At the PBE level, rhombohedral PbSSeZn (R3m) shows an electron effective mass of 0.50 electron masses.
At the PBEsol level, hexagonal C2MnV (P-6m2) shows a lattice constant a of 2.685 Å, a lattice constant c of 5.283 Å, a density of 6.541 g/cm³, a mean distance to the nearest neighbour of 2.009 Å, a shortest distance from Mn to its first shell of neighbours of 1.980 Å and a longest distance from Mn to its first shell of neighbours of 1.980 Å.
At the PBE level, chromium aluminum carbide MAX phase (P6_3/mmc) shows a calculated band gap of 0.00 eV. As measured, it has a band gap of 0 eV (MAX phase, a metal, no gap).
At the r2SCAN level, trigonal S4VW (P-3m1) shows a density of states within about 0.4 eV of the Fermi level of 0.116 states/eV per atom, a spin polarisation near the Fermi level of -30.82 % and a largest spin moment on one atom of 0.963 μB.
At the PBEsol level, tetragonal NbO6RuSr2 (P4/mmm) shows a density of states within about 0.2 eV of the Fermi level of 0.265 states/eV per atom and a largest spin moment on one atom of 0.781 μB.
According to PBE, orthorhombic Bi3In4Sb (Pmma) (+6.75% shear strain between [100] and [001]) (remark: doubtful) has an energy relative to the unstrained cell of 6.942 meV/atom.
According to SevenNet-l3i5 (machine-learned potential), trigonal Al3AsP2 (P3m1) has a formation energy of -0.60 eV per atom.
At the PET-OMat-S (machine-learned potential) level, tetragonal O4TaTi (P-4m2) shows a volume of 10.4 Å³ per atom.
According to PET-MAD-S 1.6 (machine-learned potential), tetragonal WSi2 (I4/mmm) (-2.4% uniaxial strain along [001]) has an energy relative to the unstrained cell of 11.76 meV/atom and a uniaxial stress, positive in tension of -11.98 GPa.
According to PBE, monoclinic GeN8Si5 (Pm) (+1% biaxial strain in the (001) plane) (remark: doubtful) has an energy relative to the unstrained cell of 2.880 meV/atom.
At the HSE06@PBE level, BaPbZr2O6 (P4/mmm) shows a calculated smallest direct gap of 5.000 eV.
According to SevenNet-l3i5 (machine-learned potential), trigonal Ge3HfSn4 (P3m1) has a bulk modulus of 55 GPa.
At the PBEsol level, tetragonal MgSe6Sr2W (I4/m) (remark: doubtful) shows a density of states within about 0.2 eV of the Fermi level of 0.310 states/eV per atom.
According to PBE, triclinic AlMnO3 (P-1) (+1.2% biaxial strain in the (001) plane) has a volume of 9.8 Å³ per atom.
According to GW (G₀W₀@LDA), wurtzite lithium chloride has a calculated smallest direct gap of 8.878 eV. As measured, LiCl (rock salt, Fm-3m) has a band gap of 9.4 eV (mostly low-temperature values).
According to PBE, triclinic Al9NbW2 (P-1) has a formation energy of -0.23 eV per atom.